DFT results

When Ge on Al's site in wurtzite AlN in P63mc (charge +1, no free-carrier scattering, 1e20 defects/cm³, averaged over directions) is calculated with PBEsol (partly with r2SCAN force constants) + T-matrix and Boltzmann transport (remark: the same calculation in r2SCAN missed its lab check on dopants that give free carriers), the LTC at room temperature with the defect modelled solely by its mass difference ΔM is 171 W m⁻¹ K⁻¹. When the reaction Hf* + Cl* + HCOOH(g) → Hf(HCOO)* + HCl(g) at a top Hf atom (originally bonded to 4 O and 3 Cl) on chlorinated m-HfO2(-111) with 9.2 Cl/nm² (A = 1.31 nm² per surface cell) is calculated with ωB97M-V//r2SCAN+rVV10 (remark: not checked against measurements; a state may be metastable; includes the strain of a crowded layer; may include a rearrangement of the surface), the energy of reaction for ligand uptake is -0.73 eV. We ran r2SCAN + T-matrix and Boltzmann transport on a Si_Ge center in rutile GeO2 (neutral, defect concentration 1 × 10²⁰ cm⁻³) (remark: this method missed its lab check) and found that its mean phonon-defect scattering rate τ⁻¹ at 1.5 THz from the force-constant perturbation VK alone is 0.035 ns⁻¹, its mean phonon-defect scattering rate τ⁻¹ at 2 THz from the force-constant perturbation VK alone is 0.085 ns⁻¹, its mean phonon-defect scattering rate τ⁻¹ at 3 THz from the force-constant perturbation VK alone is 0.32 ns⁻¹, its mean phonon-defect scattering rate τ⁻¹ at 4 THz from the force-constant perturbation VK alone is 1.2 ns⁻¹, its mean phonon-defect scattering rate τ⁻¹ at 6 THz from the force-constant perturbation VK alone is 18 ns⁻¹ and its mean phonon-defect scattering rate τ⁻¹ at 8 THz from the force-constant perturbation VK alone is 22 ns⁻¹. We ran r2SCAN + Boltzmann transport with a constant mean free path on CsCl-type CaPd (r2SCAN-relaxed structure) (remark: this method missed its lab check; the bands' parts of the mean Hall coefficient nearly cancel, so unequal scattering could change even its sign) and found that its ordinary RH (295 K, B → 0) is -1.10 ×10⁻¹⁰ m³/C. We ran PW6B95-D3(BJ)//ωB97X-D3(BJ) on the gas-phase protolysis Ir(MeCp)(chd) + N2H4 → Ir(NH2NH)(chd) + MeCpH (MeCpH: 1-methylcyclopentadiene, chd: 1,3-cyclohexadiene) (remark: the same calculation in ωB97M-V missed its lab check on activation energies; the saddle lies below the separated products) and found that its activation enthalpy ΔH‡ at 298 K for the singlet pathway from isolated reactants is 154.7 kJ/mol. We ran PBE0-D3(BJ)//ωB97X-D3(BJ) on the gas-phase ion-pair process e⁻ + B(SH)3 → B(SH)2⁺ + SH⁻ + e⁻ (remark: not checked against measurements) and found that its thermodynamic threshold (T = 0 K) is 9.09 eV. When (Mg, Ta) co-doped layered hexagonal AlN with 16.7% Mg and 8.33% Ta on the cation sites, layers held flat (on a wurtzite-phase (0001) template at 0% epitaxial strain, single quasirandom Al36Mg8Ta4N48 supercell) is calculated with r2SCAN+rVV10 (remark: not checked against measurements), the total energy relative to the wurtzite-structure film is 317.0 meV per formula unit. We ran ωB97X-D3(BJ) on the reactant complex of the gas-phase reaction HfI4 + Si(OCH3)(OSiH3)3 → Hf(OSi(OSiH3)3)I3 + CH3I (singlet; second reactant: a molecular model of a methoxy group; surface modeled: silica) and found that its r_Hf–I (bond cleaved in the reaction) is 2.76 Å, its MBO of the Hf–I bond that breaks in the reaction is 1.07, its r_C–O (bond cleaved in the reaction) is 1.44 Å, its MBO of the C–O bond that breaks in the reaction is 0.81, its hafnium–oxygen distance for the bond that the reaction forms is 2.28 Å and its Mayer bond order of the new Hf–O bond made by the reaction is 0.33. We ran r2SCAN+rVV10 on the band of the rock of CH3 bonded to N (the 3rd highest in wavenumber of 3 such; 6 modes per cell) at the reacting site after the step Ge-H* + Hf(NMe2)4 → Ge-Hf(NMe2)3* + HNMe2 on Ge(100)-(2×1), with one H on each dimer atom (1.3 nm² cell) (remark: the product may have lower forms) and found that its harmonic frequency ω of the band's lowest-frequency mode is 1078 1/cm and its highest harmonic normal-mode frequency within the band is 1098 1/cm. We ran CCSD(T)//ωB97X-D3(BJ) on the gas-phase reaction e + SnF2Br2 → SnFBr2 + F⁺ + 2e (remark: not checked against measurements) and found that its thermodynamic threshold (T = 0 K) is 21.99 eV. We ran LAK on r2SCAN geometries on an O atom (bonded to 2 In and 2 Zn; 3.21 Å from the defect) at interstitial H (charge -1; as a hydroxyl; nearest metals Zn at 2.5 Å, In at 2.6 Å, In at 2.8 Å, In at 2.9 Å and In at 2.9 Å) in a-In-Zn-O (cation ratio In:Zn = 5:1) (remark: such values missed their lab check; a learned potential made the glass; it may ionize in a larger cell; metals trap two of the electrons, and in HSE06 such forms are almost never as stable as charge +1; includes a lasting rearrangement of the glass) and found that its NQCC C_Q for ¹⁷O is 2.01 MHz. We ran ωB97M-V//r2SCAN+rVV10 on the reaction Sn* + 4 F* + Si(CH3)3(OCH3)(g) → Sn vacancy + SnF3(OCH3)(g) + SiF(CH3)3(g) at a top Sn atom (originally bonded to 6 F) on SnF4(001) (1.65 nm² cell) (remark: r2SCAN+rVV10 missed its lab check on which materials etch) and found that its total reaction energy per atom removed is 3.99 eV.